Calculations on a Si atom (bonded to 3 Cl and Si) of intact adsorbed Si2Cl6 on Si(100)-p(2×2) (clean, buckled dimers) (surface concentration Γ = 0.85 nm⁻²) with HSE06 ΔSCF on r2SCAN+rVV10 geometries (remark: its lab check passed, but had no case like this; at best metastable, as a reacted form is lower; less sure, as electrons probably drifted into a level that the hole pulls down) yield a core-level Si 2p3/2 binding energy (from the vacuum level of the adsorbate-free surface, calibrated to one measured line) of 107.24 eV and a core-level Si 2p3/2 binding-energy shift (relative to the substrate's own line) of 2.95 eV.
Calculations on a surface Si atom (bonded to 4 O; 2.4 Å below the surface's top heavy atom; one of 4 alike) of (101) surface of α-cristobalite SiO₂ with NH₂ at a coverage of 4.9 nm⁻² with r2SCAN ΔSCF on r2SCAN+rVV10 geometries (remark: its lab check passed, but had no case like this; one of several forms of this termination; the surface is metastable, as it has a lower form) yield a core-level Si 2p3/2 binding energy (from the vacuum level, calibrated to one measured line) of 107.11 eV, a core-level Si 2p3/2 binding-energy shift (relative to the substrate's own line) of 0.09 eV, an initial-state part of the Si 2p3/2 shift (relative to the substrate's own line) of 0.06 eV and a final-state (screening) part of the Si 2p3/2 shift (relative to the substrate's own line) of 0.03 eV.
With r2SCAN ΔSCF on r2SCAN+rVV10 geometries, we obtain for a surface Si atom (bonded to 2 Co and Si, and to O of the adsorbate; 0.1 Å above the adsorbate-free surface's top heavy atom) beside adsorbed atomic O on CoSi₂(111) (bare, Si-Co-Si termination) (surface concentration Γ = 0.91 nm⁻²) (remark: its lab check passed, but had no case like this; a bond of the surface opens) a core-level Si 2p3/2 binding energy (from the Fermi level, calibrated to one measured line) of 99.29 eV, a core-level Si 2p3/2 binding-energy shift (relative to the substrate's own line) of -0.10 eV, an initial-state part of the Si 2p3/2 shift (relative to the substrate's own line) of 0.00 eV and a final-state (screening) part of the Si 2p3/2 shift (relative to the substrate's own line) of -0.10 eV.
Calculations on a Si atom (in SiH; bonded to H, and to 4 Ni and Si of the surface) of reacted SiH2 (split into SiH (on Ni and Si) and H (on Ni)) on NiSi(010) (clean surface, Pnma indexing, b = shortest axis) (surface concentration Γ = 0.89 nm⁻²) with r2SCAN ΔSCF on r2SCAN+rVV10 geometries (remark: its lab check passed, but had no case like this; the thin slab distorts; the surface is metastable, as it has a lower form; other products may be lower) yield a core-level Si 2p3/2 binding energy (from the Fermi level, calibrated to one measured line) of 99.74 eV, a core-level Si 2p3/2 binding-energy shift (relative to the substrate's own line) of 0.18 eV, an initial-state part of the Si 2p3/2 shift (relative to the substrate's own line) of 0.02 eV and a final-state (screening) part of the Si 2p3/2 shift (relative to the substrate's own line) of 0.16 eV.